DFT results

formula & case & theory & remark & result \\
\hline
amorphous In-Ga-Zn oxide (In:Ga:Zn = 5:1:6) & O atom (bonded to 3 In and 1 Zn; 3.69 Å from the defect) at an O vacancy (charge 0; the missing O was bonded to 2 In, 1 Ga and 1 Zn; nearest metals Ga at 1.6 Å, In at 1.8 Å, Zn at 2.3 Å, In at 2.7 Å and In at 3.5 Å) & DFT (r2SCAN) & such values missed their lab check; a learned potential made the glass & quadrupole coupling C_Q of ¹⁷O 2.41 MHz; field-gradient asymmetry η 0.72 \\
amorphous In-Ga-Zn oxide (In:Ga:Zn = 4:1:1) & O atom (bonded to 2 In, 1 Ga and 1 Zn; 2.94 Å from the defect) at interstitial H (charge +1; as a hydroxyl; nearest metals Ga at 2.5 Å, In at 2.5 Å, In at 2.5 Å, Zn at 2.7 Å and In at 3.3 Å) & LAK on r2SCAN geometries & such values missed their lab check; a learned potential made the glass; the sign means little, as η is near 1 & quadrupole coupling C_Q of ¹⁷O -2.82 MHz \\